DFT results

Compound & Space group & System & Method & Remark & Result \\
\hline
isolated Ga atom on defective free-standing ML 1T-HfS₂ (one V_S, upper S sublayer) & - & where it lands from below & r²SCAN+rVV10 & this method missed its lab check & h above the central plane of the sheet -3.16 Å \\
monoclinic ScAl₇N₈ & Cm, #8 & Mg_Sc, an ordered alloy & r²SCAN & - & magnesium Bader net charge at a total defect charge of -1 1.69 e \\
Si (Fd-3m) with In on 1.85% of the Si sites (9.2×10²⁰ cm⁻³) & - & periodic array of neutral dopants, at the undoped r2SCAN lattice, no spin-orbit coupling & r²SCAN & not checked against measurements; the mass is rough, as the band is strongly mixed & v_doped/v_undoped (band velocity at the Fermi surface, supercell folding corrected) 0.96 \\
the second transition state in the aqueous cleavage of the Si-O bond of Si(OH)2-O in the ring Si(OH)2O(Si(OH)2O) (a cluster model of strained SiO2) by OH⁻ & - & 3 further explicit waters, etchant at 1 mol/L, associative path; at this point: Si-O breaks & ωB97M-V/SMD//B3LYP-D4 & - & WBI of the Si–O bond to the leaving group 0.28; IAO charge on the central Si atom 1.89 e; IAO-derived partial atomic charge on the O being displaced -1.07 e \\
(O₂)_i in a-GaZnO (Ga:Zn = 2:1) & - & at a site beside a void where it rests at charge 0 as a triplet O2 molecule, with O bonded to Zn at 2.34 Å, and O bonded to no metal & HISS & a learned potential made the glass; not checked against measurements, and a related check on crystals missed; one site in one model; includes a lasting rearrangement of the glass & Ec − ε(0/2−) 1.29 eV; Ec − ε(0/−) 1.65 eV \\
4H-SiC & P6₃mc, #186 & Va_C-Ti_Si pair, on the hexagonal site of C and the quasi-cubic site of Si, net spin 0 μB at charge 0 and 1 μB at charge -1 & HSE & the spin is unsure & ε(0/−) − Ev 1.91 eV; Ec − ε(0/−) 1.23 eV \\
gaseous Fe(C2H4)(CO)2 & - & name: dicarbonyl(ethylene)iron & ωB97M-V//ωB97X-D3(BJ) & not checked against measurements; spin-contaminated & EA_ad 1.30 eV \\
electron-impact fragmentation of AsO₂Br gas into the cation AsOBr⁺ and the atomic anion O⁻ & - & - & CCSD(T)//ωB97X-D3(BJ) & not checked against measurements & thermodynamic energy threshold E_thr at 0 K 12.13 eV \\
tetragonal HfO₂ (P42/nmc) & - & clamped to the polar phase's (011) plane at -3% biaxial strain, in its own lowest orientation & LDA & not checked against measurements; the tetragonal cell is distorted, and is tetragonal only on average & computed energy gap 4.54 eV \\
fluorite AuAl2(110) with a flat, clean surface & - & primitive surface cell & PBEsol + Boltzmann transport & the same calculation in r2SCAN missed its lab check on pure metals; the bare face reconstructs in a wider cell & drift-momentum loss fraction 1 − p on electron scattering (specular = 0) 0.241; direction-averaged (ρ − ρ_bulk)·d per surface of a thick film 4.24 μΩ cm nm; thickness-normalized surface resistivity contribution, Δρ·t per surface, thick film, [11̄0] current direction 2.74 μΩ cm nm; thickness-normalized surface resistivity contribution, Δρ·t per surface, thick film, [001] current direction 5.75 μΩ cm nm; complement of the specularity parameter, 1 - p, before structural relaxation (0 for specular scattering) 0.225; surface-scattering contribution to the resistivity–thickness product per surface, thick-film limit, for fully diffuse scattering (p = 0) 17.57 μΩ cm nm \\
aqueous half-reaction [Ge(OH)3(H2O)2]⁺ + 2 H⁺ + 2 e⁻ ⇌ [Ge(OH)(H2O)3]⁺ + H2O & - & - & PBE0-D3(BJ)/SMD//B3LYP-D4 with no outer waters & the same calculation in ωB97M-V/SMD missed its lab check; the method's mean absolute error on like measurements is 0.38 V & E⁰ vs. standard hydrogen electrode -0.11 V \\
gas-phase insertion reaction of SiH₂ with RhCl₃ giving Rh(SiH₂Cl)Cl₂ & - & - & PW6B95-D3(BJ)//ωB97X-D3(BJ) & the same calculation in ωB97M-V missed its lab check on activation energies; a ground state's spin is unsure & singlet TS enthalpy at 298 K with respect to the isolated reactants (step 2 of 2) -407.2 kJ mol⁻¹ \\